Simulation summary

When TiNpFeO6 (space group P4_2nm) is calculated with r²SCAN+U, the hole effective mass m_h* in the (001) plane is 9.2 mₑ and the m*_h,∥c is 3.9 mₑ. We ran r²SCAN+rVV10 shifted to the HSE06 gap on SnNpBr6 (space group C2/m) and found that its refractive index along the b axis at 589 nm is 2.14, its index of refraction at 47° to the a-axis for a wavelength of 589 nm is 2.46 and its principal index of refraction at λ = 589 nm with vibration direction 30° from c is 2.86.